Calculated properties

| compound | symmetry | case | theory | remark | result | experiment |
|---|---|---|---|---|---|---|
| AgGaTe2 | I-42d | -2.25% uniaxial strain along [110] | MACE-MPA-0 (machine-learned potential) | - | energy relative to the unstrained cell 2.036 meV/atom; uniaxial stress, positive in tension -0.914 GPa | - |
| Ag2Cu2InSn | I4mm | - | HSE06 | - | density of states within about 0.2 eV of the Fermi level 0.327 states/eV per atom | - |
| TiPtSe4 | P-3m1 | - | HSE06+D3(BJ) | - | formation energy -0.9 eV/atom | - |
| Cd$_2$HgZnS$_4$ | No. 8 | - | LDA | doubtful: it includes the strain energy of another functional's geometry | formation energy -0.6 eV/atom | - |
| MgCu$_2$SiS$_4$ | No. 121 | under biaxial strain of +2.25% in the (001) plane | PET-OMat-S (machine-learned potential) | - | energy relative to the unstrained cell 5.181 meV/atom; mean in-plane stress, positive in tension 1.844 GPa | - |
| Zr$_2$MoCu | No. 225 | - | PET-OMAD-S (machine-learned potential) | - | volume 17 Å³/atom | - |
| Sn$_4$ZrS$_9$Te | No. 156 | - | r2SCAN | - | density of states within about 0.4 eV of the Fermi level 0.143 states/eV per atom | - |
| IrPt4 | I4/m | -1% uniaxial strain along [110] | MACE-MPA-0 (machine-learned potential) | - | lowest optical phonon at the zone centre (negative if imaginary) 88.14 cm⁻¹ | - |
| CaAg$_2$Se$_2$ | No. 164 | - | PBEsol | - | elastic Debye temperature 234.8 K | - |
| HgSc2Se4 | P-42m | in the unit cell of HgGa2Se4 | HSE06 | - | mean distance to the nearest neighbour 2.547 Å; mean distance from the Sc site to its 4 nearest neighbours 2.535 Å | - |
| rock-salt magnesia | - | +2.25% uniaxial strain parallel to [111] | HSE06+BSE | - | refractive index at 589 nm with excitons 1.855 | unstrained MgO (Fm-3m): refractive index 1.715 (at 1529.52 nm, 296.45 K) |
| Cu2SiCl6 | R3 | - | HSE06+D3(BJ) | - | formation energy -0.9 eV/atom | - |
| Cd4Zn2S3Se3 | P3m1 | - | CAM-B3LYP | - | calculated smallest direct gap 4.314 eV | - |
| AgPdGa | No. 187 | - | LDA | - | calculated band gap 0.0 eV | - |
| ordered ZrSe$_{0.25}$S$_{0.75}$ | No. 107 | - | PET-OMAD-S (machine-learned potential) | - | bulk modulus 111 GPa | - |
| ScSnN | No. 187 | - | r2SCAN | - | density of states within about 0.2 eV of the Fermi level 0.259 states/eV per atom | - |
| Si$_4$GeC$_3$ | No. 215 | - | HSE06 | - | calculated band gap 0.0 eV | - |
| MoNbW$_2$C$_2$ | No. 6 | - | SevenNet-0 (machine-learned potential) | - | shear modulus (Hill average) 73.96 GPa; Young's modulus (Hill average) 202.6 GPa; Poisson's ratio (Hill average) 0.370; longitudinal speed of sound in a polycrystal 5.383 km/s; transverse speed of sound in a polycrystal 2.447 km/s; elastic Debye temperature 349.2 K | - |
| BaSr$_3$Sn$_2$S$_8$ | No. 5 | - | PBEsol | - | bulk modulus 30 GPa | - |
| Cr$_2$AlB | No. 194 | - | PET-OMat-S (machine-learned potential) | - | volume 11 Å³/atom | - |
| LaYS$_2$ | No. 160 | - | PBEsol | - | lowest optical phonon at the zone centre (negative if imaginary) 118.9 cm⁻¹; resistivity from phonons at 300 K (in the basal plane) 18.84 μΩ cm; resistivity from phonons at 300 K (along c) 42.40 μΩ cm; electron-phonon coupling constant λ 0.143; electrons' mean free path at 300 K 16.24 nm | - |
| MgTaIrZn | No. 216 | - | PBEsol | - | shear modulus (Hill average) 62.69 GPa; Young's modulus (Hill average) 168.3 GPa; elastic constant C11 213.9 GPa; elastic constant C12 159.9 GPa; elastic constant C44 108.9 GPa; Poisson's ratio (Hill average) 0.342 | - |
| MgSc2Pd3 | P4/mmm | +1.2% uniaxial strain along [110] | HSE06 | - | volume 17 Å³/atom | - |
| CdHg$_4$Se$_4$Te | No. 44 | - | Stillinger-Weber (force field) | - | bulk modulus 49 GPa | - |
| NaY$_2$AgSe$_4$ | No. 10 | under 4 GPa pressure | r2SCAN | - | static dielectric constant 16 | - |
| HfMoSn$_2$S$_8$ | No. 12 | - | PBEsol | - | density of states within about 0.4 eV of the Fermi level 0.449 states/eV per atom; shear modulus (Hill average) 23.40 GPa; Young's modulus (Hill average) 57.67 GPa; Poisson's ratio (Hill average) 0.232; longitudinal speed of sound in a polycrystal 3.753 km/s; transverse speed of sound in a polycrystal 2.217 km/s | - |
| AgCd$_2$InSe$_4$ | No. 121 | - | r2SCAN+SOC | doubtful: it includes the strain energy of another functional's geometry | formation energy -0.6 eV/atom | - |
| Fe2Co3Ge | P-3m1 | - | MACE-MPA-0 (machine-learned potential) | - | shear modulus (Hill average) 93.52 GPa; Young's modulus (Hill average) 244.2 GPa; elastic constant C11 380.2 GPa; elastic constant C12 153.2 GPa; elastic constant C13 111.1 GPa; elastic constant C33 378.5 GPa | - |
| ordered GaP$_{0.4}$Sb$_{0.6}$ | No. 44 | - | r2SCAN | without LO-TO splitting | highest zone-center phonon 358 cm-1 | - |
| WSSe | No. 187 | +3.6% [1$\bar{1}$00]/[0001] shear strain | GFN1-xTB (tight binding) | doubtful: it relaxed to a cell whose proportions differ from the given one's by over 8% | energy relative to the unstrained cell 1.034 meV/atom; shear stress 0.476 GPa | - |
| In2Ga4AlP7 | Imm2 | +2% uniaxial strain along [100], other dimensions held | HISS | - | calculated band gap 2.2 eV | - |
| TaWB$_2$ | No. 5 | - | rev-vdW-DF2 | - | density of states within about 0.4 eV of the Fermi level 0.332 states/eV per atom | - |